DFT results

crystal; space group; functional; result
CaMgPtGa2; Imm2; r2SCAN; "Im ε_inter at ħω = 0.5 eV 62; Im ε_inter at ħω = 0.75 eV 30; Im ε_inter at ħω = 1 eV 19; Im ε_inter at ħω = 1.25 eV 20; Im ε_inter at ħω = 1.5 eV 21; Im ε_inter at ħω = 2 eV 15"
HfNiAs; Pnma, no. 62; r2SCAN; "Im ε_inter at ħω = 0.5 eV 40; Im ε_inter at ħω = 0.75 eV 35; Im ε_inter at ħω = 1 eV 26; Im ε_inter at ħω = 1.25 eV 19; Im ε_inter at ħω = 1.5 eV 18; Im ε_inter at ħω = 2 eV 20"
Nb3RhN; Cmcm; r2SCAN; "Im ε_inter at ħω = 3 eV 18; Im ε_inter at ħω = 5 eV 12"
PdCu₂Au; Fm-3m, no. 225; r2SCAN; "Im ε_inter at ħω = 0.5 eV 80; Im ε_inter at ħω = 0.75 eV 30; Im ε_inter at ħω = 1 eV 17; Im ε_inter at ħω = 1.25 eV 16; Im ε_inter at ħω = 1.5 eV 17; Im ε_inter at ħω = 2 eV 14"
Sr₂Rh₃PtGa₄; P-4m2, no. 115; r2SCAN; "Im ε_inter at ħω = 0.5 eV 65; Im ε_inter at ħω = 0.75 eV 58; Im ε_inter at ħω = 1 eV 44; Im ε_inter at ħω = 1.25 eV 35; Im ε_inter at ħω = 1.5 eV 26; Im ε_inter at ħω = 2 eV 16"
tetragonal LaC₂; -; r2SCAN; "Im ε_inter at ħω = 0.5 eV 12; Im ε_inter at ħω = 0.75 eV 3.7; Im ε_inter at ħω = 1 eV 1.6; Im ε_inter at ħω = 1.25 eV 1.0; Im ε_inter at ħω = 1.5 eV 0.71; Im ε_inter at ħω = 2 eV 0.37"
La₄Ni₂Ru; I-42d, no. 122; r2SCAN; "Im ε_inter at ħω = 0.5 eV 82; Im ε_inter at ħω = 0.75 eV 63; Im ε_inter at ħω = 1 eV 39; Im ε_inter at ħω = 1.25 eV 30; Im ε_inter at ħω = 1.5 eV 36; Im ε_inter at ħω = 2 eV 30"
Sc₂CoAl₈; P4/mmm, no. 123; r2SCAN; "Im ε_inter at ħω = 0.5 eV 30; Im ε_inter at ħω = 0.75 eV 24; Im ε_inter at ħω = 1 eV 28; Im ε_inter at ħω = 1.25 eV 31; Im ε_inter at ħω = 1.5 eV 23; Im ε_inter at ħω = 2 eV 26"
LaAgPb; P63mc; r2SCAN; "Im ε_inter at ħω = 0.5 eV 7.1; Im ε_inter at ħω = 0.75 eV 17; Im ε_inter at ħω = 1 eV 19; Im ε_inter at ħω = 1.25 eV 19; Im ε_inter at ħω = 1.5 eV 33; Im ε_inter at ħω = 2 eV 26"
Nd₂Ni₇P₄; Pmn2₁, no. 31; r2SCAN; "Im ε_inter at ħω = 3 eV 11; Im ε_inter at ħω = 5 eV 8.0"
SrCaPdGa; Amm2, no. 38; r2SCAN; "Im ε_inter at ħω = 3 eV 4.7; Im ε_inter at ħω = 5 eV 3.2"
Zr2Ru5GaSi2; P4/mbm; r2SCAN; "Im ε_inter at ħω = 0.5 eV 25; Im ε_inter at ħω = 0.75 eV 10; Im ε_inter at ħω = 1 eV 8.7; Im ε_inter at ħω = 1.25 eV 16; Im ε_inter at ħω = 1.5 eV 24; Im ε_inter at ħω = 2 eV 23"
La₂GaAl₂; C2/m, no. 12; r2SCAN; "Im ε_inter at ħω = 0.5 eV 66; Im ε_inter at ħω = 0.75 eV 36; Im ε_inter at ħω = 1 eV 25; Im ε_inter at ħω = 1.25 eV 20; Im ε_inter at ħω = 1.5 eV 21; Im ε_inter at ħω = 2 eV 19"
La₃Ni₆Ga₂; Im-3m, no. 229; r2SCAN; "Im ε_inter at ħω = 3 eV 13; Im ε_inter at ħω = 5 eV 7.7"
Ca3Pd2As4; C2/m; r2SCAN; "Im ε_inter at ħω = 3 eV 11; Im ε_inter at ħω = 5 eV 7.5"
Sr₂Rh₂Cu₃; C2/m, no. 12; r2SCAN; "Im ε_inter at ħω = 3 eV 9.0; Im ε_inter at ħω = 5 eV 4.4"
ZrNb₆Sn₆; P6/mmm, no. 191; r2SCAN; "Im ε_inter at ħω = 3 eV 16; Im ε_inter at ħω = 5 eV 14"
Sr₂Ag; C2/m, no. 12; r2SCAN; "Im ε_inter at ħω = 3 eV 2.5; Im ε_inter at ħω = 5 eV 2.1"
RuB; P-6m2, no. 187; r2SCAN; "Im ε_inter at ħω = 3 eV 12; Im ε_inter at ħω = 5 eV 11"
Sn₃IrS₈; R-3m, no. 166; r2SCAN+rVV10; "Im ε_inter at ħω = 3 eV 5.6; Im ε_inter at ħω = 5 eV 10"
HoCoGa₅; P4/mmm, no. 123; r2SCAN; "Im ε_inter at ħω = 0.5 eV 35; Im ε_inter at ħω = 0.75 eV 33; Im ε_inter at ħω = 1 eV 28; Im ε_inter at ħω = 1.25 eV 25; Im ε_inter at ħω = 1.5 eV 23; Im ε_inter at ħω = 2 eV 23"
FeCoGa2; P4/mmm; r2SCAN; "Im ε_inter at ħω = 3 eV 11; Im ε_inter at ħω = 5 eV 12"
Sn2AsTe; R-3m; r2SCAN+rVV10; "Im ε_inter at ħω = 0.5 eV 25; Im ε_inter at ħω = 0.75 eV 5.0; Im ε_inter at ħω = 1 eV 3.8; Im ε_inter at ħω = 1.25 eV 20; Im ε_inter at ħω = 1.5 eV 57; Im ε_inter at ħω = 2 eV 35"
CaPd₂Bi₃; Pmc2₁, no. 26; r2SCAN+rVV10; "Im ε_inter at ħω = 0.5 eV 123; Im ε_inter at ħω = 0.75 eV 60; Im ε_inter at ħω = 1 eV 38; Im ε_inter at ħω = 1.25 eV 36; Im ε_inter at ħω = 1.5 eV 26; Im ε_inter at ħω = 2 eV 20"